Simulation summary

compound & case & functional & remark & result \\
\hline
CN adsorbed on Cu(111) & lateral cell area: 0.9 nm² & rev-vdW-DF2 & the surface itself rearranges & mean formation energy per adsorbate (7.8 per nm², against CH4(g), NH3(g) and H2(g)) 2.94 eV \\
an adlayer of CH3O on Al/Rh-terminated RhAl(110) & 1.01 nm² cell & RPBE//rev-vdW-DF2 & not checked against measurements; the surface itself rearranges; at best metastable in rev-vdW-DF2; may be far too high, as forms that rebuild the surface were set aside & mean formation energy per adsorbate (12.9 per nm², against CH4(g), H2O(g) and H2(g)) 2.05 eV \\